Computed values

formula  symmetry  case  functional  surface broken bond density Db [per nm²]  longitudinal stiffness coefficient C_nnnn along the plane normal n [GPa]
zinc metal  P63/mmc  cleavage fracture on (11-20) planes, cut across the 1.30 Å interlayer gap  r2SCAN  54.0  210
ZrO2  P42/nmc  cleavage on the (101) plane, tetragonal structure, cut between atomic planes 1.17 Å apart, with O outermost on both sides  r2SCAN  17.5  255
MgO  Fm-3m  cleavage on the (111) plane, cut between atomic planes 1.21 Å apart, with O outermost on one side and Mg on the other  r2SCAN  39.4  383